When the Sb_Ir defect in IrSi [Pnma] (element-rich limits at μi = μi(pure element) or where a vacancy formation energy reaches zero, other compounds neglected) is calculated with optB86b-vdW on r2SCAN geometries (remark: not checked against measurements), the solution energy of Sb under Ir-rich conditions, relative to bulk Sb is 2.83 eV and the solution energy of Sb under Si-rich conditions, relative to bulk Sb is 1.54 eV. We ran one-shot HSE06 on r2SCAN+rVV10 orbitals and geometries on an unsupported (0001) slab of corundum-type α-Al2O3 (space group R-3c) containing 7 cation layers (hkl referred to a 4.8×4.8×13.0 Å cell, p(2×2) surface cell, clean surfaces, 2 Ca substituting Al and 1 O vacancy per 78 Å², dopants at the film centre) (remark: not checked against measurements; includes a lasting rearrangement of the host) and found that its solution energy (taking up rock-salt CaO and giving off corundum) is 2.136 eV per Ca. When SiICH3* → CH3* + SiI* on HfSi(210) (Si-term., b < c < a) is calculated with r2SCAN+rVV10//rev-vdW-DF2 (remark: not checked against measurements), the ΔE of reaction with adsorbates at infinite separation is 0.81 eV. When a C atom (in a molecule with no bond to the surface; bonded to O and Co; one of 6 alike) of intact adsorbed dicobalt hexacarbonyl tert-butylacetylene on amorphous SiO2 with 4.1 Si-CH3 per nm² (coverage 0.69 per nm²) is calculated with PBEsol ΔSCF on r2SCAN+rVV10 geometries (remark: not checked against measurements; one small patch, and a learned potential made the glass; less sure, as electrons probably drifted into a level that the hole pulls down), the core-level C 1s binding-energy shift (relative to C bonded to O and Co in gaseous CCTBA, a mean over 6 such atoms) is -0.95 eV. We ran r2SCAN+rVV10 on the band of the N-H stretch of weakly hydrogen-bonded NH bonded to three Ti (4 modes per cell) at the reacting site after the step N-H* + MoO2Cl2 → N-MoO2Cl* + HCl on TiN(111) terminated by a full monolayer of NH on the next-layer N sites (simulation cell of 0.9 nm²) (remark: such values missed their lab check in r2SCAN+rVV10; an idealized termination; the product may have lower forms) and found that its lowest harmonic normal-mode frequency within the band is 3458 cm⁻¹ and its ν̃_harm of the band's highest-wavenumber component is 3471 cm⁻¹. When the Mg_Sc–V_O complex in cubic Sc2O3 (charge-state-specific ground-state geometry) is calculated with DFT (r2SCAN) (remark: not checked against measurements), the defect relaxation volume for q = 0 is -1.5 Å³. When the Cl_O–H_i complex in monoclinic ZrO2 [P21/c] (charge +1, spin 1/2, on the O site with 3 Zr at a mean 2.09 Å, about C1 symmetry, nucleus: Zr with 6 O at 2.11 to 2.27 Å and 1 Cl at 2.44 Å, with the most spin) is calculated with PBEsol on HSE06 geometries (remark: hardly checked against measurements for such a metal; this charge is never the stable one; the orbital term is left out, and may be large; the isotropic part lacks core polarization), the ⁹¹Zr anisotropic hyperfine coupling constant b (A∥ = a + 2b) is 10.1 MHz. When Fe on Hf's site in HfSiO4 [I41/amd] (charge 0, spin 3, about C1 symmetry, nucleus: O with 1 Si at 1.63 Å, 1 Fe at 1.99 Å and 1 Hf at 2.23 Å, 1.99 Å from the atom with the most spin, mean of 2 alike) is calculated with hybrid DFT (HSE06) (remark: the ground state is unsure; the sign means little, as η is near 1), the ¹⁷O NQCC is 3.32 MHz and the quadrupolar asymmetry parameter ηQ is 0.92. When I in place of one Si atom 4.6 Å below the Si/Ti-terminated C54-TiSi2(131) surface (axes a < b < c) is calculated with BEEF-vdW on rescaled rev-vdW-DF2 geometries (remark: the same calculation in rev-vdW-DF2 missed its lab check on pure metals), the substitution energy of I for Si (I referenced to gas-phase HI minus ½ H2, Si to solid Si) is 2.54 eV. When the Nb_Ga defect in zinc-blende GaAs [F-43m] (overall spin moment 1 μB when the defect charge is +1, 2 μB when it is 0) is calculated with DFT (r2SCAN), the offset ΔQ of the potential energy curve minima for charge states +1 and 0 is 1.25 amu^½ Å and the largest atomic displacement between the +1 and 0 charge states is 0.04 Å. When the reaction Hf(NMe2)3* → Hf(NMe2)2* + NMe2* (further dissociation; following Hf(NMe2)4 → Hf(NMe2)3* + NMe2*; the grafted Hf is bonded to one N of the surface) on bare cubic TaN(100), distorted (1.54 nm² cell) is calculated with rev-vdW-DF2//r2SCAN+rVV10 (remark: not checked against measurements; its electronic state is in doubt; the ideal slab's distortion is peculiar to this cell), the ΔE_rxn is 0.98 eV and the reaction energy to the product, at the best site found is 0.67 eV. We ran DFT (r2SCAN) on hydrogen interstitial defect in amorphous In-Sn-Zn oxide of metal composition In:Sn:Zn = 1:1:1 (charge +1, hydroxyl O bonded to Sn at 2.10 Å and Zn at 2.12 and 2.22 Å, next O at 1.75 Å from H) (remark: a learned potential made the glass; this method's wavenumbers just missed their lab check) and found that its calculated harmonic O-H stretch frequency is 3177 cm⁻¹, its r(O–H) is 0.994 Å and its q_Bader(H) is 0.62 e.